crystal  symmetry  functional  result
orthorhombic Sc3Ag2Ga3  Cmcm, orthorhombic  r2SCAN  unscreened plasma energy of free electrons 3.10 eV; least unscreened plasma energy over polarisations 3.02 eV; lowest plasmon 13.12 eV; plasmonic quality −ε1/ε2 at 633 nm 0.15; sunlight absorbed by an opaque piece 44 %; daylight through a 10 nm film 32 %
tetragonal La2Pd4SnP3  P-4m2, tetragonal  r2SCAN  unscreened plasma energy of free electrons 2.98 eV; least unscreened plasma energy over polarisations 1.76 eV; lowest plasmon 13.80 eV; sunlight absorbed by an opaque piece 49 %; daylight through a 10 nm film 29 %; width of hyperbolic range 0.00 eV
CoSe2  P-3m1  r²SCAN+rVV10  unscreened plasma energy of free electrons 4.36 eV; least unscreened plasma energy over polarisations 3.20 eV; lowest plasmon 6.35 eV; sunlight absorbed by an opaque piece 45 %; daylight through a 10 nm film 29 %; width of hyperbolic range 0.00 eV
monoclinic Y3Cu4Al7  C2/m, monoclinic  r2SCAN  unscreened plasma energy of free electrons 3.51 eV; least unscreened plasma energy over polarisations 3.17 eV; lowest plasmon 14.60 eV; plasmonic quality −ε1/ε2 at 633 nm 0.24; sunlight absorbed by an opaque piece 40 %; daylight through a 10 nm film 26 %
Zr2NbAl  Cmcm  r2SCAN  unscreened plasma energy of free electrons 3.02 eV; least unscreened plasma energy over polarisations 2.81 eV; lowest plasmon 17.22 eV; sunlight absorbed by an opaque piece 41 %; daylight through a 10 nm film 19 %; width of hyperbolic range 0.00 eV
monoclinic La2Pt4B  P2_1/m, monoclinic  r2SCAN  unscreened plasma energy of free electrons 3.43 eV; least unscreened plasma energy over polarisations 1.80 eV; lowest plasmon 11.11 eV; sunlight absorbed by an opaque piece 45 %; daylight through a 10 nm film 31 %; width of hyperbolic range 0.00 eV
tetragonal BaSrCa2Au  P4/mmm, tetragonal  r2SCAN  unscreened plasma energy of free electrons 2.69 eV; lowest plasmon 4.17 eV; width of clear window above plasmon 0.00 eV; plasmonic quality −ε1/ε2 at 633 nm 0.69; sunlight absorbed by an opaque piece 42 %; daylight through a 10 nm film 50 %
monoclinic Y2Au6In  C2/m, monoclinic  r2SCAN  unscreened plasma energy of free electrons 4.23 eV; least unscreened plasma energy over polarisations 3.34 eV; lowest plasmon 11.23 eV; plasmonic quality −ε1/ε2 at 633 nm 0.42; sunlight absorbed by an opaque piece 37 %; daylight through a 10 nm film 29 %
Mg2ZnGa  P4/mmm  r2SCAN  unscreened plasma energy of free electrons 9.53 eV; least unscreened plasma energy over polarisations 9.05 eV; lowest plasmon 12.58 eV; plasmonic quality −ε1/ε2 at 633 nm 3.8; sunlight absorbed by an opaque piece 14 %; daylight through a 10 nm film 34 %
tetragonal YPd4In6  I-42m, tetragonal  r2SCAN  unscreened plasma energy of free electrons 3.30 eV; least unscreened plasma energy over polarisations 3.00 eV; lowest plasmon 11.42 eV; sunlight absorbed by an opaque piece 42 %; daylight through a 10 nm film 18 %; width of hyperbolic range 0.00 eV
orthorhombic SrCaPd2Zn  Imm2, orthorhombic  r2SCAN  unscreened plasma energy of free electrons 4.69 eV; least unscreened plasma energy over polarisations 4.05 eV; lowest plasmon 7.14 eV; plasmonic quality −ε1/ε2 at 633 nm 0.41; sunlight absorbed by an opaque piece 40 %; daylight through a 10 nm film 42 %
hexagonal Lu2CTe  P6_3/mmc, hexagonal  r2SCAN  unscreened plasma energy of free electrons 2.08 eV; least unscreened plasma energy over polarisations 1.40 eV; lowest plasmon 0.66 eV; width of clear window above plasmon 0.00 eV; sunlight absorbed by an opaque piece 65 %; daylight through a 10 nm film 39 %